Within r2SCAN+rVV10, a freestanding Hf₀.₅Zr₀.₅O₂ membrane with (111) faces and 5 cation layers, derived from the monoclinic P21/c polymorph (alternating Hf/Zr planes, 1 extra O in peroxide form per face per 49 Å² cell) (remark: not checked against measurements) is found to have a mean bond length of peroxide O bound to 2 cations (at the face with the lower vacuum level) of 2.26 Å and a mean Bader charge of peroxide O bound to 2 cations (at the face with the lower vacuum level) of -0.70 e.